Computed values

C4H5N3Se5 in No. 2 by HLE16 (remark: doubtful) → m_h* (harmonic average over directions) 1.964 mₑ
NaClF in I4/mmm, -0.8% biaxial strain in the (110) plane by GGA-PBEsol → m_h* (harmonic average over directions) 1.722 mₑ, strain energy 0.580 meV/atom, average in-plane stress (tensile positive) -0.484 GPa
NaPbCoH6 in F-43m by optB88-vdW (remark: doubtful) → m_h* (harmonic average over directions) 2.116 mₑ
Hg3SnSe4 in No. 121 by MS-PBEl (remark: doubtful: the gap is so narrow that the bands may be inverted) → m_h* (harmonic average over directions) 0.760 mₑ
B6As5Sb in Pm, -2% biaxial strain in the (100) plane by GFN1-xTB (tight binding) → m_h* (harmonic average over directions) 0.207 mₑ, strain energy 12.72 meV/atom, average in-plane stress (tensile positive) -7.766 GPa
Ga2Al3P2As3 in No. 8 by GGA-PBEsol → m_h* (harmonic average over directions) 0.244 mₑ
Ba5Sb2OSe in No. 123 by r²SCAN → m_h* (harmonic average over directions) 0.285 mₑ, median photon energy of the optical transitions 3.903 eV
HgN3 in No. 14 by optB88-vdW → m_h* (harmonic average over directions) 0.859 mₑ
keatite (SiO2), -0.75% [001] uniaxial strain by r²SCAN (remark: doubtful) → m_h* (harmonic average over directions) 3.337 mₑ
AlNa2BSe4 in No. 82 by r²SCAN+D3(BJ) → m_h* (harmonic average over directions) 0.533 mₑ
W4SeTe7 in P3m1 by r²SCAN+rVV10 (remark: doubtful) → m_h* (harmonic average over directions) 1.280 mₑ
YCa2SbO6 in No. 225 by r²SCAN (remark: doubtful) → m_h* (harmonic average over directions) 1.348 mₑ
C2H12Ga2N2 in P21/c by r²SCAN+D3(BJ) (remark: doubtful) → m_h* (harmonic average over directions) 3.534 mₑ
W2Mo2Se3Te5 in P3m1, -4.5% biaxial strain in the (0001) plane, other dimensions held by rev-vdW-DF2 (remark: doubtful: the gap is so narrow that the bands may be inverted) → m_h* (harmonic average over directions) 0.495 mₑ
C6H2Al2Cl2O4 in No. 2 by DFT-LDA (remark: doubtful) → m_h* (harmonic average over directions) 3.845 mₑ
CdCuNaS2 in No. 156, at p = 4.5 GPa by DFT-LDA (remark: doubtful: the gap is so narrow that the bands may be inverted) → m_h* (harmonic average over directions) 0.200 mₑ